At the LDA level, a nanosheet of ordered GeSe0.5Te0.5 [Pmc2_1, No. 26] (1 layer) (remark: doubtful: it includes the strain energy of another functional's geometry) shows a heat of formation of 0.01 eV per atom.
At the optB88-vdW level, a neutral titanium vacancy (V_Ti) in Pt3TiS8 [P-3m1, No. 164] (48-atom cell, from the pure elements) (remark: doubtful: it includes the strain energy of another functional's geometry) shows an E_form of 7.06 eV.
At the PBEsol+DMFT level, cupric molybdate(110) [Cmcm, No. 63] (4.8 Å film) shows a highest long-lived on-site d-electron moment in the paramagnetic (PM) phase of 0.841 μ_B and an instantaneous d-shell moment (maximum over sites) of 0.938 μ_B.
According to HSE06, substitutional lead on the indium site (Pb_In) in In2RaP2 [P6_3/mmc, No. 194] (1 in 12) (remark: doubtful) has a total magnetic moment per cell of 0.500 μ_B and a highest spin moment of any atom of 0.059 μ_B.
According to HSE12, AgPt2Mg6(10-10) [P-3m1, No. 164] (11.9 Å film) has an E_vac − EF of 3.73 eV.
At the HSE06 level, a neutral gallium self-interstitial (Ga_i) in Ga2SrB2O7 [Cmcm, No. 63] (48-atom cell) shows a computed max. energy gap near EF of 2.187 eV, a computed energy separation between the highest filled and lowest empty states of 1.414 eV, a total magnetic moment per cell of 1 μ_B and a highest spin moment of any atom of 0.138 μ_B.
According to MACE-MPA-0 (machine-learned potential), V4SO7 [Imm2] (close pair) has an E_int of the pair (< 0 for attraction) of 0.017 eV.
At the r2SCAN level, a neutral oxygen self-interstitial (O_i) in Ni4MgO8 [R-3m, No. 166] (26-atom cell) (remark: doubtful: the moment doesn't fit the electron count, so bands are partly filled on this k-mesh) shows a total magnetic moment per cell of 3.783 μ_B and a highest spin moment of any atom of 1.706 μ_B.